Computed values

| Formula | Symmetry | System | Functional | Remark | Result |
|---|---|---|---|---|---|
| tantalum molybdenum nitride TaMoN | #129 | (001)-oriented surface, top layer N, then Ta | r²SCAN | - | mean in-plane tensile surface stress 4.5 N/m |
| 4H-carborundum | #186 | S-O pair (S(C)–O(i)) | r²SCAN | - | metastable (+1/0) level relative to the valence band maximum 0.22 eV |
| AgIn(SO4)2 | C2/m | interstitial O | HSE | further charges may be stable | (0/−1) level relative to the valence band maximum 1.39 eV; (0/−1) level's depth below the conduction band minimum 2.92 eV; (−1/−2) level relative to the valence band maximum 3.53 eV; (−1/−2) level's depth below the conduction band minimum 0.78 eV |
| SrLaGa3 intermetallic | #63 | (010)-oriented surface, top layer Sr, then Ga | r²SCAN | - | mean in-plane tensile surface stress 0.8 N/m |
| magnesium zinc selenide MgZnSe2 | #33 | hole trapped by its own lattice distortion | r2SCAN+rVV10 | no self-trapped carrier was found | energy gain upon self-trapping 0.00 eV |
| P2S8Zn3 | #118 | Cu incorporated on the Zn sublattice (Cu(Zn)), site 2a: 0 0 0 | HSE | - | (0/−1) level relative to the valence band maximum 0.73 eV; (0/−1) level's depth below the conduction band minimum 2.72 eV |
| elemental silicon (Si) | - | Ag-H pair (Ag(Si)–H(i)) | r²SCAN | - | E_bind (energy released on pairing) for (Ag(Si)–H(i))^{+1} formed from Ag(Si)^{0} + H(i)^{+1} 0.93 eV; E_bind (energy released on pairing) for (Ag(Si)–H(i))^{0} formed from Ag(Si)^{-1} + H(i)^{+1} 1.42 eV; E_bind (energy released on pairing) for (Ag(Si)–H(i))^{-1} formed from Ag(Si)^{0} + H(i)^{-1} 1.44 eV |
| (010) As2Cs4MnS8 surface | #2 | top layer Cs, then S | r2SCAN+rVV10 | - | computed surface bandgap Eg 0.48 eV |
| (112) Tm2(C2O4)3·6H2O surface | #2 | top layer 2 O, then H, from the bulk band edges | r2SCAN+rVV10 | 4f levels left out | electron affinity (EA) 3.19 eV |
| nickel scandium oxide Ni2Sc2O7 | #227 | Mg incorporated on the Sc sublattice (Mg(Sc)), in equilibrium with the competing phases the host would decompose into | r2SCAN with HSE06 band edges | - | formation energy with the Fermi level at midgap 1.06 eV |
| La3Ni2O6 | I4/mmm | (101) surface, ending in NiO over O | r²SCAN | - | local magnetic moment of the topmost Ni atoms 1.11 μ_B |
| (010) AlB2Cr2 MAB phase surface | - | top layer Al, then Cr and, on the other side, top layer Cr, then B | r²SCAN | - | averaged surface energy E_surf 2.37 J m⁻²; half the trace of the mean surface stress tensor (tensile positive) 0.2 N/m |